DFT results

Compound, Symmetry, System, Method, ¹⁴N isotropic hyperfine coupling constant [MHz], ¹⁴N anisotropic hyperfine constant b (A∥ = a + 2b) [MHz], ¹⁴N nuclear quadrupole coupling constant [MHz], Voronoi spin population of the atom [electrons]
wurtzite AlN, P6_3mc, "Hg(Al) center, charge 0, spin 1/2, about C3v symmetry, nucleus: N with 4 Al at 1.89 Å, 2.86 Å from the atom with the most spin, mean of 3 alike", PBEsol on HSE06 geometries, 2.02, 2.20, -0.09, 0.041